First-principles data

- P5Ta3 (Cmcm): PET-MAD-S 1.6 (machine-learned potential) (remark: without LO-TO splitting) highest optical phonon frequency at Γ 446 cm-1
- kesterite-type Cu2GeTe4Zn: GGA-PBEsol (remark: without LO-TO splitting) highest optical phonon frequency at Γ 212 cm-1